{"compound": "AlB2-type scandium diboride", "method": "HSE06", "density of states within about 0.2 eV of the Fermi level [states/eV per atom]": 0.223, "mean Fermi velocity [10⁵ m/s]": 7.344}